Simulation summary

## Sc2RhB6 (space group Pbam)
r²SCAN results
bulk modulus: 222 GPa

## Pd5Au2Zn (space group I4/mmm)
r²SCAN results
bulk modulus: 173 GPa

## Y3InN2 (space group P6_3/mmc)
r²SCAN results
bulk modulus: 107 GPa

## YCoB5O10 (space group P2_1/c)
r²SCAN+U results
bulk modulus: 163 GPa

## MgNbPt2 (space group P4/mmm)
r²SCAN results
bulk modulus: 177 GPa

## Ba4PdPt3 (space group Pmm2)
r²SCAN results
bulk modulus: 43 GPa

## Ba3Te2S (space group P-3m1)
r²SCAN+rVV10 results
bulk modulus: 36 GPa

## VCr2Pd9 (space group P4/mmm)
r²SCAN results
bulk modulus: 170 GPa

## CaLa2N (space group P-3m1)
r²SCAN+rVV10 results
bulk modulus: 39 GPa

## NbVAl (space group Imma)
r²SCAN results
bulk modulus: 153 GPa

## ZnAlAsS (space group R3m)
r²SCAN results
bulk modulus: 74 GPa

## Y2MnC2 (space group C2/m)
r²SCAN results
bulk modulus: 102 GPa

## SrMg2ZnGa (space group I4mm)
r²SCAN results
bulk modulus: 42 GPa

## CaLa2IrO6 (space group P2_1/c)
r²SCAN results
bulk modulus: 154 GPa

## Zr2TiNi3PdAs4 (space group Pm)
r²SCAN results
bulk modulus: 140 GPa

## C2H6NiO6 (space group P2_1/c)
r²SCAN+U+rVV10 results
bulk modulus: 36 GPa

## Sr2Ir4ZnGe3 (space group P-4m2)
r²SCAN results
bulk modulus: 137 GPa

## MnFeCoAl (space group F-43m)
r²SCAN results
bulk modulus: 128 GPa

## MnInGaO4 (space group Imma)
r²SCAN+U results
bulk modulus: 176 GPa

## HfTaFe2 (space group P4/mmm)
r²SCAN results
bulk modulus: 185 GPa

## CoIrS4 (space group P2_1/c)
r²SCAN results
bulk modulus: 137 GPa

## Sc4PdZn2Ga (space group R-3m)
r²SCAN results
bulk modulus: 92 GPa

## Y2ZrFe9 (space group R-3m)
r²SCAN results
bulk modulus: 116 GPa

## ZnMnSnS4 (space group Imma)
r²SCAN results
bulk modulus: 74 GPa

## Sc2MgSb2 (space group P4/mbm)
r²SCAN results
bulk modulus: 69 GPa

## Ba2P2S6 (space group P2_1/c)
r²SCAN+rVV10 results
bulk modulus: 29 GPa

## Ca2AgZn3 (space group Cm)
r²SCAN results
bulk modulus: 52 GPa

## Ca3Au8Sn (space group R3m)
r²SCAN results
bulk modulus: 91 GPa

## BaMnCoP2 (space group I-4m2)
r²SCAN results
bulk modulus: 63 GPa

## Pt6AuZn (space group P4/mmm)
r²SCAN results
bulk modulus: 237 GPa

## YRh2Si (space group P6_3/mmc)
r²SCAN results
bulk modulus: 168 GPa

## Sc3Ni2Si3 (space group Cmcm)
r²SCAN results
bulk modulus: 130 GPa